- Ta2W2GeSi7 (Cm, monoclinic), neutral missing Si atom (VSi) (site 4 of 7), 36 atoms per supercell: r²SCAN mean outward shift of the defect site's first shell of neighbours -0.009 Å, largest shift of a host atom 0.179 Å
- CoNi (R-3m, rhombohedral), (10-10)-oriented surface, 3.5 Å thin film: AM05 (remark: doubtful: it includes the strain energy of another functional's geometry) surface energy 3.23 J/m²